Calculated properties

Q: What does r2SCAN meta-GGA give for AgAu7CuSn3 in Imm2, No. 44 (-2.4% uniaxial strain along [010])?
A: The lattice constant a is 4.234 Å, the lattice constant b is 4.134 Å, the lattice constant c is 25.25 Å, the density is 14.32 g/cm³, the mean distance to the nearest neighbour is 2.915 Å and the shortest distance from Cu to its first shell of neighbours is 2.875 Å.

Q: What does HSE06 hybrid DFT give for Au5CaGe2 in Immm, No. 71?
A: The density of states within about 0.2 eV of the Fermi level is 0.267 states/eV per atom.

Task: estimate the r2SCAN meta-GGA result for Bi3O2Sr7 in I4/mmm, No. 139.
Answer: density of states within about 0.4 eV of the Fermi level 0.386 states/eV per atom, shear modulus (Hill average) 19.21 GPa, Young's modulus (Hill average) 48.91 GPa, elastic constant C11 73.28 GPa, elastic constant C12 29.30 GPa and elastic constant C13 30.29 GPa

Q: What does MACE-MPA-0 (machine-learned potential) give for MgSn3 in Pm-3m?
A: The lowest optical phonon at the zone centre (negative if imaginary) is 30.94 cm⁻¹.

Q: What does TM give for Ga2TiZn in P4/mmm, No. 123?
A: The volume is 14.6 Å³ per atom.

Task: estimate the WC result for Ta2Ti2BiSb in I4mm.
Answer: calculated band gap 0.00 eV

Task: estimate the r2SCAN meta-GGA result for Br2ClHNa4 in P2/m, No. 10.
Answer: volume 22.6 Å³ per atom

Q: What does DFT (PBEsol) give for AsGa3N2 in I-4m2, No. 119?
A: The bulk modulus is 127 GPa.